Relaxed structures from a DFT study of the C vacancy at the 90° Shockley partial in C (Fd-3m)

They can include metastable forms and reference structures, such as a clean host or a free molecule. Learned potentials proposed many of the starting structures, and made any amorphous part.

The defect in the dipole's cell (C575), relaxed in r2SCAN:
575
Lattice="12.3639 -12.4029 0.0097 13.8274 12.4029 -0.0127 0 0 10.0687" pbc="T T T"
C 12.914 -10.569 0.025
C 14.329 -10.038 0.022
C 9.903 -8.522 0.021
C 14.272 -8.495 0.014
C 11.357 -7.993 0.017
C 15.697 -7.964 0.008
C 6.919 -6.462 0.016
C 11.337 -6.439 0.012
C 15.684 -6.44 0.004
C 8.393 -5.926 0.007
C 12.797 -5.925 0.009
C 12.82 -4.379 0.006
C 5.399 -3.848 0.007
C 9.898 -3.841 0.006
C 22.789 -2.386 0.018
C 9.963 -2.287 0.007
C 20.014 -2.028 0.012
C 2.352 -1.814 0.022
C 11.483 -1.788 0.004
C 24.026 -0.285 0.023
C 2.187 -0.247 0.04
C 11.638 -0.243 0.014
C 22.508 0.213 0.029
C 0.694 0.265 0.028
C 4.978 0.316 0.049
C 13.129 0.26 -0.001
C 13.265 1.805 0.002
C 22.34 1.774 0.029
C 4.831 1.891 0.008
C 9.001 1.929 0.015
C 19.283 2.198 0.039
C 14.758 2.311 -0.002
C 23.792 2.329 0.017
C 10.435 2.378 0.003
C 19.279 3.801 0.019
C 10.488 3.903 0.002
C 14.824 3.857 0
C 11.935 4.397 0.001
C 16.309 4.36 0.002
C 20.758 4.351 0.013
C 11.953 5.931 0.003
C 16.32 5.919 0.003
C 9.075 6.441 0.006
C 13.398 6.443 0.002
C 17.79 6.44 0.006
C 9.064 7.956 0.014
C 13.375 7.986 0.004
C 17.766 8.008 0.002
C 10.482 8.483 0.007
C 14.815 8.507 0.003
C 14.746 10.054 0.006
C 11.825 10.555 0.008
C 8.779 0.447 0.172
C 7.274 0.457 0.842
C 6.947 1.943 1.137
C 17.84 -6.44 1.249
C 7.662 -3.813 1.236
C 16.52 -2.357 1.247
C 7.674 -2.232 1.204
C 17.984 -1.894 1.246
C 9.267 -1.739 1.248
C 18.241 -0.363 1.191
C 13.815 -0.264 1.249
C 15.325 0.238 1.228
C 15.468 1.78 1.247
C 17.002 2.266 1.247
C 8.329 2.475 1.246
C 5.48 4.457 1.228
C 10.738 -10.582 1.283
C 12.167 -10.05 1.281
C 12.103 -8.503 1.276
C 16.422 -8.471 1.261
C 9.149 -8.018 1.279
C 13.541 -7.982 1.272
C 9.13 -6.445 1.27
C 13.524 -6.439 1.267
C 19.283 -5.955 1.258
C 6.18 -5.938 1.274
C 10.603 -5.922 1.271
C 14.97 -5.926 1.263
C 19.285 -4.452 1.262
C 10.62 -4.363 1.267
C 14.995 -4.391 1.259
C 6.169 -4.347 1.262
C 12.106 -3.858 1.265
C 16.449 -3.896 1.254
C 20.705 -3.94 1.289
C 20.672 -2.394 1.308
C 3.124 -2.321 1.28
C 12.178 -2.312 1.264
C 22.061 -1.876 1.286
C 4.585 -1.761 1.286
C 13.672 -1.807 1.256
C 21.853 -0.369 1.285
C 4.432 -0.2 1.347
C 9.52 -0.189 1.31
C 2.885 0.292 1.31
C 10.98 0.283 1.279
C 24.719 0.251 1.269
C 19.993 1.684 1.342
C 11.108 1.832 1.265
C 2.708 1.855 1.273
C 21.543 2.248 1.291
C 12.574 2.33 1.261
C 4.097 2.402 1.261
C 17.043 3.828 1.256
C 21.5 3.831 1.275
C 12.64 3.873 1.259
C 8.347 3.96 1.254
C 18.537 4.331 1.274
C 9.785 4.428 1.258
C 14.107 4.379 1.258
C 9.796 5.941 1.262
C 14.125 5.926 1.26
C 18.536 5.921 1.265
C 11.232 6.447 1.261
C 15.586 6.44 1.26
C 11.213 7.977 1.263
C 15.562 7.995 1.261
C 12.638 8.499 1.262
C 17.017 8.527 1.261
C 12.573 10.041 1.262
C 13.989 10.57 1.262
C 13.84 12.14 1.264
C 19.835 0.145 1.575
C 7.372 -0.158 2.317
C 17.485 0.18 2.439
C 6.205 2.469 2.434
C 12.92 -10.567 2.54
C 14.332 -10.035 2.539
C 9.908 -8.519 2.537
C 14.274 -8.494 2.531
C 11.36 -7.991 2.534
C 15.699 -7.969 2.524
C 6.919 -6.461 2.533
C 11.339 -6.438 2.529
C 15.686 -6.443 2.52
C 8.392 -5.92 2.525
C 12.799 -5.924 2.525
C 17.123 -5.939 2.512
C 12.822 -4.378 2.522
C 17.139 -4.428 2.515
C 8.396 -4.337 2.514
C 18.578 -3.962 2.519
C 14.29 -3.872 2.517
C 5.431 -3.818 2.526
C 9.893 -3.834 2.526
C 18.602 -2.476 2.526
C 22.801 -2.389 2.536
C 9.947 -2.276 2.529
C 14.364 -2.329 2.511
C 5.387 -2.22 2.518
C 2.345 -1.816 2.534
C 11.477 -1.784 2.527
C 15.836 -1.834 2.501
C 7.021 -1.697 2.452
C 15.99 -0.289 2.476
C 24.048 -0.283 2.518
C 2.182 -0.246 2.544
C 11.631 -0.242 2.54
C 22.529 0.22 2.512
C 0.702 0.266 2.532
C 13.133 0.262 2.521
C 17.697 1.729 2.519
C 13.268 1.806 2.516
C 22.351 1.781 2.533
C 4.806 1.941 2.527
C 8.969 1.879 2.514
C 14.762 2.31 2.509
C 23.801 2.332 2.529
C 10.42 2.355 2.52
C 10.479 3.893 2.517
C 14.826 3.857 2.513
C 6.202 3.965 2.469
C 11.931 4.391 2.517
C 16.312 4.36 2.514
C 20.76 4.354 2.533
C 7.632 4.455 2.504
C 11.951 5.927 2.517
C 16.323 5.923 2.516
C 7.637 5.955 2.512
C 9.076 6.446 2.519
C 13.397 6.44 2.518
C 17.797 6.447 2.52
C 9.068 7.961 2.53
C 13.375 7.984 2.518
C 17.776 8.025 2.517
C 10.488 8.482 2.522
C 14.813 8.505 2.519
C 14.744 10.052 2.519
C 11.836 10.555 2.519
C 19.973 -1.935 2.639
C 8.826 0.318 2.551
C 19.28 2.22 2.579
C 19.274 3.809 2.551
C 5.026 0.444 2.7
C 19.686 -0.443 2.993
C 6.52 0.452 3.377
C 18.169 -0.443 3.609
C 15.315 0.242 3.749
C 6.849 1.932 3.669
C 5.483 4.453 3.749
C 10.742 -10.584 3.8
C 12.17 -10.05 3.799
C 12.104 -8.504 3.794
C 16.421 -8.466 3.787
C 9.159 -8.004 3.796
C 13.541 -7.982 3.79
C 9.136 -6.439 3.787
C 13.523 -6.441 3.785
C 17.843 -6.44 3.769
C 19.285 -5.95 3.78
C 6.178 -5.938 3.79
C 10.606 -5.919 3.786
C 14.968 -5.928 3.779
C 10.622 -4.363 3.783
C 14.991 -4.396 3.776
C 19.292 -4.448 3.786
C 6.168 -4.349 3.783
C 20.724 -3.955 3.809
C 12.108 -3.858 3.78
C 16.439 -3.903 3.771
C 7.657 -3.813 3.772
C 20.717 -2.451 3.843
C 16.497 -2.377 3.767
C 3.114 -2.33 3.786
C 12.181 -2.313 3.779
C 7.666 -2.229 3.753
C 17.931 -1.928 3.755
C 22.092 -1.889 3.795
C 4.553 -1.762 3.782
C 13.674 -1.806 3.771
C 9.228 -1.739 3.808
C 13.818 -0.262 3.768
C 21.965 -0.311 3.786
C 4.283 -0.193 3.844
C 24.739 0.25 3.78
C 2.836 0.286 3.813
C 10.932 0.29 3.813
C 11.099 1.833 3.783
C 15.458 1.786 3.766
C 2.704 1.858 3.791
C 12.572 2.328 3.775
C 16.979 2.28 3.764
C 21.591 2.3 3.811
C 4.097 2.418 3.788
C 8.293 2.394 3.756
C 17.034 3.837 3.773
C 8.33 3.923 3.762
C 12.64 3.872 3.775
C 21.527 3.854 3.793
C 18.529 4.345 3.79
C 9.776 4.41 3.772
C 14.107 4.378 3.773
C 9.792 5.932 3.776
C 14.125 5.924 3.775
C 18.532 5.926 3.782
C 11.232 6.438 3.775
C 15.585 6.438 3.776
C 11.217 7.966 3.776
C 15.56 7.992 3.776
C 12.642 8.494 3.777
C 17.013 8.522 3.776
C 12.582 10.038 3.778
C 13.997 10.569 3.779
C 13.856 12.14 3.777
C 9.375 -0.194 3.855
C 20.141 1.726 3.872
C 20.522 0.175 4.031
C 6.427 -0.179 4.832
C 17.545 0.192 4.944
C 14.274 -8.493 5.049
C 15.699 -7.962 5.043
C 11.339 -6.438 5.047
C 15.687 -6.436 5.038
C 8.393 -5.924 5.042
C 12.798 -5.924 5.043
C 17.128 -5.931 5.03
C 12.82 -4.378 5.039
C 17.146 -4.412 5.031
C 8.4 -4.347 5.03
C 14.287 -3.872 5.034
C 18.592 -3.929 5.041
C 5.399 -3.848 5.041
C 9.898 -3.841 5.04
C 18.631 -2.401 5.046
C 22.822 -2.419 5.045
C 5.339 -2.292 5.031
C 9.963 -2.286 5.04
C 14.359 -2.328 5.03
C 11.483 -1.788 5.036
C 15.829 -1.834 5.018
C 6.795 -1.724 4.964
C 16 -0.29 4.987
C 24.086 -0.285 5.04
C 11.638 -0.243 5.045
C 22.643 0.192 5.021
C 13.128 0.261 5.028
C 17.701 1.739 5.002
C 13.263 1.806 5.032
C 4.831 1.891 5.043
C 9.001 1.929 5.049
C 14.754 2.312 5.027
C 6.207 2.448 4.966
C 10.435 2.377 5.036
C 10.488 3.903 5.034
C 14.822 3.858 5.032
C 6.197 3.953 4.998
C 7.631 4.442 5.018
C 11.936 4.396 5.034
C 16.306 4.362 5.033
C 20.756 4.353 5.047
C 7.638 5.944 5.025
C 11.954 5.929 5.035
C 16.319 5.92 5.035
C 9.079 6.435 5.038
C 13.399 6.441 5.035
C 17.788 6.442 5.039
C 9.074 7.943 5.049
C 13.378 7.983 5.036
C 17.765 8.009 5.035
C 10.498 8.464 5.034
C 14.817 8.506 5.037
C 14.749 10.053 5.04
C 11.85 10.544 5.038
C 12.919 -10.568 5.06
C 14.332 -10.037 5.057
C 9.909 -8.52 5.057
C 11.36 -7.99 5.053
C 6.919 -6.461 5.051
C 20.074 -1.94 5.136
C 2.354 -1.814 5.056
C 2.19 -0.247 5.076
C 0.702 0.265 5.064
C 4.977 0.316 5.084
C 22.372 1.765 5.063
C 19.26 2.232 5.067
C 23.807 2.333 5.055
C 19.268 3.816 5.051
C 8.78 0.447 5.205
C 20.405 -0.458 5.443
C 7.274 0.457 5.876
C 7.674 -2.232 6.239
C 21.891 -0.449 6.156
C 18.085 -0.323 6.237
C 6.947 1.942 6.171
C 10.744 -10.586 6.32
C 12.17 -10.051 6.318
C 12.104 -8.505 6.311
C 16.422 -8.472 6.295
C 9.145 -8.025 6.313
C 13.541 -7.982 6.307
C 9.127 -6.449 6.305
C 13.523 -6.44 6.301
C 17.84 -6.443 6.283
C 19.283 -5.962 6.291
C 6.178 -5.938 6.308
C 10.601 -5.925 6.305
C 14.969 -5.927 6.297
C 19.289 -4.464 6.298
C 10.618 -4.364 6.301
C 14.991 -4.392 6.292
C 6.168 -4.347 6.297
C 20.72 -3.977 6.333
C 12.104 -3.859 6.299
C 16.441 -3.897 6.287
C 7.661 -3.813 6.271
C 16.502 -2.359 6.281
C 3.124 -2.322 6.315
C 12.175 -2.312 6.298
C 17.948 -1.886 6.281
C 22.111 -1.946 6.304
C 4.585 -1.762 6.322
C 13.665 -1.807 6.289
C 9.267 -1.739 6.283
C 13.805 -0.262 6.282
C 9.521 -0.189 6.344
C 15.3 0.241 6.263
C 24.731 0.246 6.307
C 2.884 0.292 6.346
C 10.981 0.284 6.313
C 11.108 1.833 6.299
C 15.455 1.784 6.281
C 2.708 1.854 6.309
C 21.534 2.217 6.317
C 12.574 2.33 6.295
C 16.98 2.276 6.281
C 4.097 2.401 6.296
C 8.329 2.474 6.28
C 17.034 3.834 6.291
C 21.49 3.818 6.305
C 12.64 3.873 6.294
C 8.348 3.958 6.288
C 18.528 4.339 6.308
C 9.787 4.424 6.292
C 14.107 4.379 6.293
C 5.48 4.455 6.262
C 9.8 5.934 6.296
C 14.125 5.925 6.295
C 18.532 5.924 6.3
C 11.236 6.441 6.296
C 15.585 6.44 6.295
C 11.22 7.968 6.298
C 15.562 7.994 6.296
C 12.644 8.494 6.297
C 17.017 8.527 6.297
C 12.582 10.035 6.298
C 13.994 10.568 6.3
C 13.845 12.138 6.306
C 20.715 -2.484 6.367
C 4.431 -0.2 6.382
C 19.896 1.693 6.363
C 19.528 0.148 6.456
C 7.372 -0.159 7.351
C 17.12 -5.944 7.545
C 17.133 -4.434 7.545
C 8.395 -4.338 7.548
C 18.57 -3.972 7.544
C 18.588 -2.489 7.544
C 14.355 -2.331 7.546
C 15.817 -1.836 7.537
C 7.021 -1.698 7.486
C 15.95 -0.286 7.524
C 24.017 -0.293 7.544
C 17.404 0.185 7.487
C 22.478 0.196 7.519
C 8.969 1.878 7.549
C 14.758 2.31 7.548
C 6.205 2.467 7.468
C 6.201 3.962 7.503
C 7.632 4.45 7.538
C 7.638 5.948 7.546
C 12.917 -10.569 7.577
C 14.33 -10.037 7.575
C 9.901 -8.528 7.57
C 14.272 -8.496 7.565
C 11.356 -7.996 7.568
C 15.697 -7.971 7.558
C 6.916 -6.465 7.566
C 11.336 -6.442 7.563
C 15.684 -6.446 7.554
C 8.39 -5.924 7.559
C 12.796 -5.927 7.56
C 12.819 -4.381 7.556
C 14.284 -3.874 7.551
C 5.43 -3.818 7.561
C 9.892 -3.835 7.56
C 22.812 -2.402 7.572
C 9.946 -2.277 7.564
C 5.387 -2.22 7.553
C 19.97 -1.965 7.634
C 2.344 -1.817 7.571
C 11.476 -1.784 7.563
C 2.179 -0.247 7.584
C 11.631 -0.242 7.577
C 0.695 0.264 7.573
C 8.827 0.318 7.586
C 13.131 0.262 7.56
C 17.661 1.736 7.559
C 13.266 1.806 7.554
C 22.332 1.758 7.556
C 4.806 1.94 7.561
C 19.241 2.228 7.607
C 23.79 2.321 7.559
C 10.421 2.354 7.556
C 19.261 3.81 7.585
C 10.48 3.892 7.553
C 14.824 3.858 7.551
C 20.752 4.345 7.565
C 11.932 4.39 7.554
C 16.309 4.361 7.552
C 11.951 5.926 7.555
C 16.322 5.923 7.553
C 9.081 6.431 7.557
C 13.397 6.44 7.555
C 17.796 6.447 7.557
C 9.076 7.933 7.567
C 13.375 7.983 7.556
C 17.776 8.025 7.553
C 10.493 8.47 7.562
C 14.813 8.505 7.556
C 14.743 10.051 7.557
C 11.837 10.549 7.556
C 5.026 0.443 7.735
C 19.64 -0.481 7.881
C 6.52 0.452 8.411
C 18.153 -0.457 8.609
C 6.849 1.931 8.704
C 10.724 -10.589 8.834
C 12.16 -10.056 8.833
C 12.099 -8.508 8.827
C 16.42 -8.468 8.822
C 9.152 -8.012 8.828
C 13.538 -7.985 8.824
C 9.133 -6.444 8.82
C 13.52 -6.443 8.819
C 17.84 -6.445 8.802
C 19.282 -5.958 8.811
C 6.178 -5.94 8.824
C 10.604 -5.922 8.82
C 14.965 -5.931 8.813
C 19.285 -4.459 8.813
C 6.168 -4.351 8.817
C 10.621 -4.364 8.817
C 14.987 -4.399 8.809
C 20.72 -3.974 8.829
C 12.107 -3.859 8.815
C 16.432 -3.909 8.802
C 7.657 -3.814 8.806
C 16.488 -2.382 8.795
C 3.114 -2.331 8.821
C 12.18 -2.314 8.815
C 7.666 -2.229 8.787
C 17.918 -1.94 8.77
C 22.064 -1.89 8.824
C 4.553 -1.763 8.817
C 13.672 -1.807 8.809
C 9.228 -1.739 8.843
C 13.816 -0.262 8.813
C 21.872 -0.33 8.83
C 15.311 0.24 8.799
C 20.46 0.167 8.834
C 24.69 0.248 8.82
C 2.835 0.286 8.848
C 10.932 0.29 8.849
C 11.099 1.833 8.819
C 15.457 1.784 8.811
C 2.703 1.857 8.826
C 12.572 2.328 8.812
C 16.978 2.278 8.81
C 21.571 2.283 8.835
C 4.097 2.416 8.822
C 8.293 2.393 8.791
C 17.034 3.835 8.814
C 21.515 3.843 8.823
C 8.33 3.922 8.798
C 12.64 3.872 8.812
C 18.529 4.34 8.829
C 9.776 4.408 8.81
C 14.107 4.378 8.811
C 5.482 4.45 8.782
C 9.792 5.929 8.815
C 14.125 5.924 8.812
C 18.532 5.923 8.819
C 11.231 6.439 8.815
C 15.585 6.438 8.812
C 11.213 7.97 8.818
C 15.56 7.992 8.812
C 12.638 8.497 8.816
C 17.012 8.522 8.811
C 12.574 10.042 8.817
C 13.99 10.57 8.818
C 13.836 12.137 8.817
C 20.696 -2.465 8.852
C 4.283 -0.193 8.879
C 9.375 -0.194 8.89
C 20.113 1.69 8.876
C 6.427 -0.179 9.866
C 6.795 -1.724 9.998
C 16.027 -0.298 10.032
C 17.628 0.178 9.981
C 17.732 1.724 10.044
C 6.207 2.449 10.001
C 6.197 3.954 10.032
C 17.124 -5.937 10.063
C 17.139 -4.422 10.063
C 8.4 -4.348 10.064
C 18.577 -3.951 10.065
C 14.288 -3.873 10.069
C 18.616 -2.427 10.054
C 5.339 -2.292 10.065
C 14.363 -2.329 10.066
C 15.84 -1.836 10.056
C 7.631 4.443 10.054
C 7.636 5.947 10.06
